Computed values

| crystal | system | method | remark | result |
|---|---|---|---|---|
| initially bare GaN(10$\bar{1}$0) after substitution of 3.0 N per nm², each by 3 Cl | reaction N(surface) + 3 HCl(g) → 3 Cl(surface) + NH3(g), 0.99 nm² slab cell | rev-vdW-DF2//r²SCAN+rVV10 | not checked against measurements; a rebuilt layer, which a real surface needn't reach | avg. reaction energy, zero to current coverage -3.49 eV; ΔE$_{r}$ averaged over the coverage interval starting at 2.0 nm⁻² and ending at this coverage -2.65 eV |
| substitutional I at the Nb site 4.1 Å below the Si-terminated NbSi$_{2}$(10$\bar{1}$2) surface | optimized geometry has I off its nominal site | rev-vdW-DF2 | this method missed its lab check on pure metals; a host atom moved far off its site | I_Nb defect formation energy with chemical potentials fixed by gas-phase HI minus ½ H$_{2}$ for I and the elemental solid for Nb 5.76 eV |
| clean Cu(111) surface | O atom (bonded to H and C, and to Cu of the surface; donating an H bond to O) of intact adsorbed hexafluoroacetylacetone (enol), coverage = 1.14/nm2 | RPBE ΔSCF on r²SCAN+rVV10 geometries | not checked against measurements | core-level O 1s binding-energy shift (relative to O bonded to H and C in gaseous Hhfac, after adding the adsorbate-free surface's work function) -3.28 eV |
| dissociative (e,2e) ionization of gas-phase WO(NH$_{2}$) to NH$_{2}$⁺ and neutral WO | - | B2GP-PLYP-D3(BJ)//ωB97X-D3(BJ) | not checked against measurements; a ground state's spin is unsure | thermodynamic threshold energy at 0 K 14.95 eV |